First-principles data

Ti$_2$CN in No. 123 by GFN1-xTB (tight binding) => volume 9.5 Å³/atom
SnGeSiCO$_8$ in No. 44 by GGA-PBE => electron effective mass 0.38 m_e